Computed values

the zirconium niobium carbide ZrNbC (R3m) (on the lattice of TiNbC) was studied in GGA-PBEsol, where its resistivity times mean free path, ρλ (in the basal plane) equals 9.707 10⁻¹⁶ Ω m² and its resistivity times mean free path, ρλ (along c) equals 9.077 10⁻¹⁶ Ω m².